| Crystal | System | Functional | Remark | Mean H-N ICOHP (added H bonded to 1 N) [eV] | Mean H-N bond order ICOBI (added H bonded to 1 N) |
|---|---|---|---|---|---|
| reconstructed alpha-cristobalite SiO₂(101) slab with NH₂, 4.9 HCl per nm² adsorbed | periodic surface cell, 1.63 nm² in area | r2SCAN+rVV10 | from a provisional projection; the surface is metastable, as it has a lower form | -8.02 | 0.71 |